DFT results

RPBE on rescaled rev-vdW-DF2 geometries run on Al₃Sc(111) slab with one Ru atom substituted at the Sc site 0.2 Å below its Al/Sc-terminated surface (remark: the same calculation in rev-vdW-DF2 missed its lab check on pure metals) finished: reaction energy ΔE for host + Ru(s) → Ru-substituted host + Sc(s) = 0.42 eV, E_segr from a like site at 4.9 Å depth to this site (negative if exothermic) = -0.97 eV
LAK run on NbSe₃ (space group P2₁/m, No. 11), r2SCAN structure, axes b < a < c (remark: without dispersion, so weakly bound layers or chains may lie too far apart) finished: ρ×λ figure of merit (constant mean free path, from the isotropic average of the conductivity tensor) = 70.8 ×10⁻¹⁶ Ω m²